Computed values

Zr$_{2}$VN$_{2}$ [C2/m], (110)-oriented surface, 4.1 Å film by BEEF-vdW -> mean density of states in a window of roughly ±0.2 eV centred on E$_{F}$ 0.644 states/eV per atom
HfZrVN3 [Imm2] by DFT (PBEsol) -> mean density of states in a window of roughly ±0.2 eV centred on E$_{F}$ 0.474 states/eV per atom, spin polarization near E$_{F}$ 20.66 %, maximum local spin moment 1.033 Bohr magnetons
Cr$_{4}$N [Fdd2], (010)-oriented surface, 6.9 Å film by r2SCAN meta-GGA -> mean density of states in a window of roughly ±0.2 eV centred on E$_{F}$ 0.908 states/eV per atom
BaCd$_{2}$ [Imma], (110)-oriented surface, 8.8 Å film by HSE12 -> mean density of states in a window of roughly ±0.2 eV centred on E$_{F}$ 0.688 states/eV per atom
Ca$_{3}$IrAl$_{3}$Si$_{2}$ [P$\bar{6}$2m] by rev-vdW-DF2 (remark: doubtful) -> mean density of states in a window of roughly ±0.2 eV centred on E$_{F}$ 0.686 states/eV per atom
SrCuSn$_{2}$ [Cmcm] by HSE06 hybrid DFT -> mean density of states in a window of roughly ±0.2 eV centred on E$_{F}$ 0.264 states/eV per atom
RuCuAl4, (100) film, about 12 Å thick, with Ni for the outermost Al by DFT (PBEsol) -> mean density of states in a window of roughly ±0.2 eV centred on E$_{F}$ 0.523 states/eV per atom
Ru4Ni [Immm], (001) surface, 19.6 Å film by HSE06 hybrid DFT -> mean density of states in a window of roughly ±0.2 eV centred on E$_{F}$ 0.616 states/eV per atom
Co$_{4}$PdNi [Amm2] by DFT (PBEsol) -> mean density of states in a window of roughly ±0.2 eV centred on E$_{F}$ 0.889 states/eV per atom, spin polarization near E$_{F}$ -66.58 %, maximum local spin moment 1.762 Bohr magnetons
NbPd, film, in (100) orientation,, about 9 Å thick (on the ordered crystal's own axes), with Ta for the outermost Nb by optB88-vdW -> mean density of states in a window of roughly ±0.2 eV centred on E$_{F}$ 0.982 states/eV per atom
Sc3Ru2Co [P4/mmm], (101) surface, 11.9 Å film by r2SCAN meta-GGA -> mean density of states in a window of roughly ±0.2 eV centred on E$_{F}$ 0.849 states/eV per atom
V$_{3}$Ag$_{2}$ [I4/mmm], (110)-oriented surface, 4.2 Å film by DFT (PBEsol) -> mean density of states in a window of roughly ±0.2 eV centred on E$_{F}$ 1.091 states/eV per atom
CrAl4 [I4/m], (110) surface, 9.1 Å film by DFT (PBEsol) -> mean density of states in a window of roughly ±0.2 eV centred on E$_{F}$ 0.614 states/eV per atom, spin polarization near E$_{F}$ 5.20 %, maximum local spin moment 0.652 Bohr magnetons
manganese disulfide [R$\bar{3}$m], nanosheet, 1 layer by vdW-DF2 -> mean density of states in a window of roughly ±0.2 eV centred on E$_{F}$ 0.319 states/eV per atom, spin polarization near E$_{F}$ -33.88 %, maximum local spin moment 2.799 Bohr magnetons
Ni$_{5}$AlSe$_{2}$ [I4/mmm], nanosheet, 2 layers by HSE06+D3(BJ) -> mean density of states in a window of roughly ±0.2 eV centred on E$_{F}$ 0.269 states/eV per atom
gold difluoride [Cmce], nanosheet, 1 layer by rVV10 -> mean density of states in a window of roughly ±0.2 eV centred on E$_{F}$ 0.697 states/eV per atom
NbAlC [P4/nmm], (110) surface, 6.6 Å film by r2SCAN+rVV10 -> mean density of states in a window of roughly ±0.2 eV centred on E$_{F}$ 0.361 states/eV per atom
Co$_{2}$Hf$_{3}$Si$_{4}$ [C2/m], (110)-oriented surface, 14.2 Å film by HSE03 -> mean density of states in a window of roughly ±0.2 eV centred on E$_{F}$ 0.457 states/eV per atom
ZrGaSe [P4/nmm], (100)-oriented surface, 5.5 Å film by HISS -> mean density of states in a window of roughly ±0.2 eV centred on E$_{F}$ 0.256 states/eV per atom
Zr$_{3}$Ta$_{2}$C$_{5}$ [C2/m], (100)-oriented surface, 4.7 Å film by DFT (PBEsol) -> mean density of states in a window of roughly ±0.2 eV centred on E$_{F}$ 0.925 states/eV per atom
MoPt5Cu4 [P4/mmm] by vdW-DF2 -> mean density of states in a window of roughly ±0.2 eV centred on E$_{F}$ 0.714 states/eV per atom
Tl2CrF6 [P-3m1], (11-20) surface, 8.7 Å film by WC -> mean density of states in a window of roughly ±0.2 eV centred on E$_{F}$ 0.673 states/eV per atom, spin polarization near E$_{F}$ 100 %, maximum local spin moment 1.932 Bohr magnetons
TiHf$_{2}$NbC$_{4}$ [R3m], (11$\bar{2}$0)-oriented surface, 8.0 Å film by AM05 -> mean density of states in a window of roughly ±0.2 eV centred on E$_{F}$ 0.329 states/eV per atom
YMnSiN [P4/nmm], (100)-oriented surface, 3.6 Å film by DFT (PBEsol) -> mean density of states in a window of roughly ±0.2 eV centred on E$_{F}$ 0.696 states/eV per atom, spin polarization near E$_{F}$ -4.68 %, maximum local spin moment 0.434 Bohr magnetons